Task: estimate the DFT-r2SCAN result for the (100) surface of BeAg2SnS4 [I-4] (14.1 Å film).
Answer: calculated minimum direct energy gap 1.735 eV

Task: estimate the HISS result for the (100) surface of SnGe3 [C2] (10.4 Å film, hydrogen-capped).
Answer: calculated minimum direct energy gap 1.749 eV